Calculated properties

B3N2As [Imm2], (100) surface, 4.3 Å film
functional: LDA
theoretical bandgap: 0.19 eV

(111)-oriented Al surface, thickness t = 20.9 Å
functional: GGA-PBE
theoretical bandgap: 0.00 eV
experiment: bulk Al (Fm-3m): band gap 0 eV (a metal, no gap)

pyrite PtP2
functional: GGA-PBEsol
theoretical bandgap: 1.18 eV

monoclinic InAsS4 [No. 10], 2D slab, 2 ML
functional: GGA-PBE
theoretical bandgap: 0.00 eV

(111)-oriented cubic Pd3Li surface [No. 221], thickness t = 6.7 Å
functional: r²SCAN
theoretical bandgap: 0.00 eV

(100)-oriented tetragonal SrPd2Ge2 surface [No. 139], thickness t = 4.4 Å
functional: WC
theoretical bandgap: 0.00 eV
experiment: bulk SrPd2Ge2 (ThCr2Si2 type, I4/mmm): band gap 0 eV (a metal, no gap)

(100)-oriented orthorhombic RbHg2 surface [No. 74], thickness t = 10.6 Å
functional: GGA-PBE
theoretical bandgap: 0.00 eV

NiSi, (001) thin film, film thickness ~9 Å
functional: GGA-PBEsol
theoretical bandgap: 0.00 eV